{"formula": "rhombohedral GeNb(PO4)3", "sg": "R3c, rhombohedral", "xc": "HSE06", "ε_∞": 2.95, "refractive index": 1.72, "Δn": 0.034, "optical reflectivity at photon energies below E_g": 0.070, "electronic polarizability volume [Å³ per formula unit]": 21.2}
{"formula": "orthorhombic Ni3O4", "sg": "Cmmm, orthorhombic", "xc": "HSE06", "ε_∞": 6.00, "refractive index": 2.45, "Δn": 0.648, "optical reflectivity at photon energies below E_g": 0.177, "electronic polarizability volume [Å³ per formula unit]": 10.4}